{"compound": "an adlayer of AlF on Ru(0001)", "system": "1.02 nm² cell", "method": "optB88-vdW//rev-vdW-DF2", "remark": "not checked against measurements; lies above a mixture of thinner and denser layers in rev-vdW-DF2", "mean adsorption energy per adsorbate at 3.9 per nm² (negative values mean binding) [eV]": -3.13, "mean adsorption energy per adsorbate at 5.9 per nm² (negative values mean binding) [eV]": -3.10, "mean adsorption energy per adsorbate at 9.8 per nm² (negative values mean binding) [eV]": -3.15}
{"compound": "Si-terminated IrSi(011) bearing a C2H4 adlayer (axes b < a < c)", "system": "slab cell with a surface area of 1.57 nm²", "method": "r2SCAN+rVV10//rev-vdW-DF2", "remark": "not checked against measurements; a forced packing, past saturation", "mean adsorption energy per adsorbate at 6.4 per nm² (negative values mean binding) [eV]": -1.09, "mean adsorption energy per adsorbate at 7.6 per nm² (negative values mean binding) [eV]": -0.46}
{"compound": "AlF* on W(110)", "system": "slab cell with a surface area of 1.14 nm²", "method": "r2SCAN+rVV10//rev-vdW-DF2", "remark": "not checked against measurements", "mean adsorption energy per adsorbate at 0.9 per nm² (negative values mean binding) [eV]": -3.21, "mean adsorption energy per adsorbate at 7.0 per nm² (negative values mean binding) [eV]": -3.72, "mean adsorption energy per adsorbate at 8.8 per nm² (negative values mean binding) [eV]": -3.67, "mean adsorption energy per adsorbate at 10.5 per nm² (negative values mean binding) [eV]": -3.67, "mean adsorption energy per adsorbate at 11.4 per nm² (negative values mean binding) [eV]": -3.65, "mean adsorption energy per adsorbate at 12.3 per nm² (negative values mean binding) [eV]": -3.62}
{"compound": "AlCl* on Ir(111)", "system": "slab cell with a surface area of 1.03 nm²", "method": "RPBE//rev-vdW-DF2", "remark": "not checked against measurements; at best metastable in rev-vdW-DF2", "mean adsorption energy per adsorbate at 12.6 per nm² (negative values mean binding) [eV]": -1.97}
{"compound": "CO* on Ni(111)", "system": "slab cell with a surface area of 0.85 nm²", "method": "RPBE//rev-vdW-DF2", "remark": "not checked against measurements; a forced packing, past saturation", "mean adsorption energy per adsorbate at 15.3 per nm² (negative values mean binding) [eV]": -0.64}
{"compound": "adlayer of COD on Cu(111)", "system": "1.41 nm² cell, cod: 1,5-cyclooctadiene", "method": "rev-vdW-DF2", "remark": "not checked against measurements", "mean adsorption energy per adsorbate at 0.7 per nm² (negative values mean binding) [eV]": -0.73}
{"compound": "an adlayer of CO on Mo(111)", "system": "1.2 nm² cell", "method": "r2SCAN+rVV10//rev-vdW-DF2", "remark": "the surface itself rearranges; at best metastable in rev-vdW-DF2; lies above a mixture of thinner and denser layers in rev-vdW-DF2", "mean adsorption energy per adsorbate at 18.3 per nm² (negative values mean binding) [eV]": -1.16}
{"compound": "an adlayer of NO on Al-terminated Al3Ta(110)", "system": "1.4 nm² cell", "method": "RPBE//rev-vdW-DF2", "remark": "not checked against measurements; the surface itself rearranges; at best metastable in rev-vdW-DF2", "mean adsorption energy per adsorbate at 5.7 per nm² (negative values mean binding) [eV]": -1.62}
{"compound": "CO adlayer on Al-terminated Al3Ti(110)", "system": "slab cell with a surface area of 1.4 nm²", "method": "RPBE//rev-vdW-DF2", "remark": "not checked against measurements; the surface itself rearranges; at best metastable in rev-vdW-DF2", "mean adsorption energy per adsorbate at 10.7 per nm² (negative values mean binding) [eV]": -0.32, "mean adsorption energy per adsorbate at 12.9 per nm² (negative values mean binding) [eV]": -0.22}
{"compound": "NH3 on CoSi2(110) with mixed Co/Si termination", "system": "slab cell with a surface area of 1.21 nm²", "method": "rev-vdW-DF2", "remark": "not checked against measurements; at best metastable in rev-vdW-DF2; the program warned about an electronic state", "mean adsorption energy per adsorbate at 6.6 per nm² (negative values mean binding) [eV]": -0.42}
{"compound": "NO adsorbed on Al-terminated θ-CuAl2(001)", "system": "slab cell with a surface area of 1.46 nm²", "method": "optB88-vdW//rev-vdW-DF2", "remark": "not checked against measurements; lies above a mixture of thinner and denser layers in rev-vdW-DF2", "mean adsorption energy per adsorbate at 2.7 per nm² (negative values mean binding) [eV]": -3.47}
{"compound": "an adlayer of CH3 on Rh(211)", "system": "1.07 nm² cell", "method": "RPBE//rev-vdW-DF2", "mean adsorption energy per adsorbate at 10.3 per nm² (negative values mean binding) [eV]": -1.13}
{"compound": "an adlayer of NO on Mo/Si-terminated tetragonal MoSi2(110)", "system": "1.25 nm² cell", "method": "r2SCAN+rVV10//rev-vdW-DF2", "remark": "not checked against measurements", "mean adsorption energy per adsorbate at 2.4 per nm² (negative values mean binding) [eV]": -2.94, "mean adsorption energy per adsorbate at 5.6 per nm² (negative values mean binding) [eV]": -2.62, "mean adsorption energy per adsorbate at 8.0 per nm² (negative values mean binding) [eV]": -2.43, "mean adsorption energy per adsorbate at 8.8 per nm² (negative values mean binding) [eV]": -2.28, "mean adsorption energy per adsorbate at 9.6 per nm² (negative values mean binding) [eV]": -2.13}
{"compound": "CO on RhAl(110) with mixed Al/Rh termination", "system": "slab cell with a surface area of 1.01 nm²", "method": "r2SCAN+rVV10//rev-vdW-DF2", "remark": "not checked against measurements", "mean adsorption energy per adsorbate at 1.0 per nm² (negative values mean binding) [eV]": -2.06, "mean adsorption energy per adsorbate at 4.0 per nm² (negative values mean binding) [eV]": -2.04, "mean adsorption energy per adsorbate at 5.9 per nm² (negative values mean binding) [eV]": -1.91, "mean adsorption energy per adsorbate at 7.9 per nm² (negative values mean binding) [eV]": -1.74, "mean adsorption energy per adsorbate at 9.9 per nm² (negative values mean binding) [eV]": -1.48, "mean adsorption energy per adsorbate at 11.9 per nm² (negative values mean binding) [eV]": -1.31}
{"compound": "an adlayer of PF3 on Mo/N-terminated β-Mo2N(001)", "system": "1.08 nm² cell", "method": "optB88-vdW//rev-vdW-DF2", "remark": "not checked against measurements", "mean adsorption energy per adsorbate at 5.6 per nm² (negative values mean binding) [eV]": -1.38}
{"compound": "CO adlayer on Si-terminated NbSi2(10-12)", "system": "slab cell with a surface area of 1.53 nm²", "method": "rev-vdW-DF2", "remark": "not checked against measurements; the surface itself rearranges; at best metastable in rev-vdW-DF2; a forced packing, past saturation", "mean adsorption energy per adsorbate at 13.7 per nm² (negative values mean binding) [eV]": -0.60}
{"compound": "layer of surface-bound NO on (131)-oriented C54-TiSi2 with silicon–titanium termination (unit cell with a < b < c)", "system": "slab cell with a surface area of 1.11 nm²", "method": "rev-vdW-DF2", "remark": "not checked against measurements; at best metastable in rev-vdW-DF2", "mean adsorption energy per adsorbate at 9.0 per nm² (negative values mean binding) [eV]": -2.46}
{"compound": "CO on TiN(100) with mixed N/Ti termination", "system": "slab cell with a surface area of 1.07 nm²", "method": "optB88-vdW//rev-vdW-DF2", "remark": "not checked against measurements", "mean adsorption energy per adsorbate at 0.9 per nm² (negative values mean binding) [eV]": -0.89, "mean adsorption energy per adsorbate at 3.7 per nm² (negative values mean binding) [eV]": -0.90, "mean adsorption energy per adsorbate at 5.6 per nm² (negative values mean binding) [eV]": -0.89, "mean adsorption energy per adsorbate at 7.5 per nm² (negative values mean binding) [eV]": -0.89, "mean adsorption energy per adsorbate at 9.3 per nm² (negative values mean binding) [eV]": -0.87, "mean adsorption energy per adsorbate at 11.2 per nm² (negative values mean binding) [eV]": -0.84}
{"compound": "an adlayer of CO on Al/Ni-terminated NiAl(110)", "system": "0.94 nm² cell", "method": "optB88-vdW//rev-vdW-DF2", "remark": "not checked against measurements; a forced packing, past saturation; lies above a mixture of thinner and denser layers in rev-vdW-DF2", "mean adsorption energy per adsorbate at 13.8 per nm² (negative values mean binding) [eV]": -0.71}
{"compound": "adlayer of chd on Ru/Si-terminated CsCl-type RuSi(110)", "system": "1.7 nm² cell, chd: 1,3-cyclohexadiene", "method": "rev-vdW-DF2", "remark": "not checked against measurements; a forced packing, past saturation", "mean adsorption energy per adsorbate at 2.9 per nm² (negative values mean binding) [eV]": -0.80}
{"compound": "CO on Al3Sc(111) with mixed Al/Sc termination", "system": "slab cell with a surface area of 1.16 nm²", "method": "optB88-vdW//rev-vdW-DF2", "remark": "not checked against measurements; the surface itself rearranges; at best metastable in rev-vdW-DF2; lies above a mixture of thinner and denser layers in rev-vdW-DF2", "mean adsorption energy per adsorbate at 11.2 per nm² (negative values mean binding) [eV]": -0.79}
{"compound": "an adlayer of NO on Si-terminated PtSi(011) (axes b < a < c)", "system": "1.58 nm² cell", "method": "RPBE//rev-vdW-DF2", "remark": "not checked against measurements; the surface itself rearranges", "mean adsorption energy per adsorbate at 5.7 per nm² (negative values mean binding) [eV]": -0.69, "mean adsorption energy per adsorbate at 6.3 per nm² (negative values mean binding) [eV]": -0.64}
{"compound": "AlCl* on Co(0001)", "system": "slab cell with a surface area of 0.85 nm²", "method": "r2SCAN+rVV10//rev-vdW-DF2", "remark": "not checked against measurements; lies above a mixture of thinner and denser layers in rev-vdW-DF2; its magnetic state may differ from rev-vdW-DF2's", "mean adsorption energy per adsorbate at 4.7 per nm² (negative values mean binding) [eV]": -3.11}
{"compound": "an adlayer of dmbd on Al-terminated RuAl(100)", "system": "1.07 nm² cell, dmbd: 2,3-dimethylbutadiene", "method": "optB88-vdW//rev-vdW-DF2", "remark": "not checked against measurements", "mean adsorption energy per adsorbate at 0.9 per nm² (negative values mean binding) [eV]": -2.09, "mean adsorption energy per adsorbate at 1.9 per nm² (negative values mean binding) [eV]": -1.91, "mean adsorption energy per adsorbate at 2.8 per nm² (negative values mean binding) [eV]": -1.71}
{"compound": "CH3-covered Si-terminated HfSi(210) surface (cell axes b < c < a)", "system": "slab cell with a surface area of 1.07 nm²", "method": "r2SCAN+rVV10//rev-vdW-DF2", "remark": "not checked against measurements", "mean adsorption energy per adsorbate at 0.9 per nm² (negative values mean binding) [eV]": -1.85, "mean adsorption energy per adsorbate at 1.9 per nm² (negative values mean binding) [eV]": -1.78, "mean adsorption energy per adsorbate at 3.7 per nm² (negative values mean binding) [eV]": -1.81, "mean adsorption energy per adsorbate at 5.6 per nm² (negative values mean binding) [eV]": -1.82, "mean adsorption energy per adsorbate at 7.5 per nm² (negative values mean binding) [eV]": -1.76, "mean adsorption energy per adsorbate at 9.4 per nm² (negative values mean binding) [eV]": -1.61}
{"compound": "layer of surface-bound NO on (010)-oriented NiSi with nickel–silicon termination (unit cell with b < a < c)", "system": "slab cell with a surface area of 1.16 nm²", "method": "r2SCAN+rVV10//rev-vdW-DF2", "remark": "not checked against measurements; at best metastable in rev-vdW-DF2", "mean adsorption energy per adsorbate at 13.9 per nm² (negative values mean binding) [eV]": -1.43}
{"compound": "C6H6 overlayer on the Al-terminated (110) face of γ-TiAl", "system": "slab cell with a surface area of 1.37 nm²", "method": "optB88-vdW//rev-vdW-DF2", "remark": "not checked against measurements", "mean adsorption energy per adsorbate at 0.7 per nm² (negative values mean binding) [eV]": -0.56, "mean adsorption energy per adsorbate at 1.5 per nm² (negative values mean binding) [eV]": -0.58, "mean adsorption energy per adsorbate at 2.2 per nm² (negative values mean binding) [eV]": -0.58, "mean adsorption energy per adsorbate at 2.9 per nm² (negative values mean binding) [eV]": -0.62}
{"compound": "AlCl* on Pt(111)", "system": "slab cell with a surface area of 1.29 nm²", "method": "optB88-vdW//rev-vdW-DF2", "remark": "not checked against measurements; may be far too high, as forms that rebuild the surface were set aside", "mean adsorption energy per adsorbate at 9.3 per nm² (negative values mean binding) [eV]": -3.52}
{"compound": "an adlayer of PF3 on Al/Co-terminated CoAl(110)", "system": "0.91 nm² cell", "method": "optB88-vdW//rev-vdW-DF2", "remark": "not checked against measurements; a forced packing, past saturation", "mean adsorption energy per adsorbate at 6.6 per nm² (negative values mean binding) [eV]": -1.13}
{"compound": "adlayer of tmeda on Si-terminated NiSi2(111)", "system": "1.54 nm² cell, tmeda: tetramethylethylenediamine", "method": "optB88-vdW//rev-vdW-DF2", "remark": "not checked against measurements", "mean adsorption energy per adsorbate at 0.7 per nm² (negative values mean binding) [eV]": -1.64, "mean adsorption energy per adsorbate at 1.3 per nm² (negative values mean binding) [eV]": -1.52, "mean adsorption energy per adsorbate at 2.6 per nm² (negative values mean binding) [eV]": -1.40}
{"compound": "CO adlayer on Si-terminated Mo3Si(110)", "system": "slab cell with a surface area of 1.35 nm²", "method": "optB88-vdW//rev-vdW-DF2", "remark": "not checked against measurements; lies above a mixture of thinner and denser layers in rev-vdW-DF2", "mean adsorption energy per adsorbate at 6.7 per nm² (negative values mean binding) [eV]": -1.50, "mean adsorption energy per adsorbate at 7.4 per nm² (negative values mean binding) [eV]": -1.38, "mean adsorption energy per adsorbate at 8.9 per nm² (negative values mean binding) [eV]": -1.23}